When Ba2PtAu [Amm2] (at 6 GPa) is calculated with HSE06, the minimum optical phonon frequency ω_min at the Γ point (imaginary modes negative) is 56.94 cm⁻¹.